DFT results

Q: What does LDA on r²SCAN+rVV10 geometries give for a short-circuited Mo(110)/HfO2(001)/Mo(110) capacitor with a polar Pca2_1 film (8 cation planes thick, bcc Mo strained to fit the film, abrupt single-domain model, polarization counted from cubic fluorite, polarized from bottom to top, with one O moved from the film's outermost layer into the electrode at the top interface, one per 79 Å², neutral cell) (remark: the same calculation in r2SCAN+rVV10 missed its lab check)?
A: The film-to-electrode O transfer energy ΔE is 2.20 eV.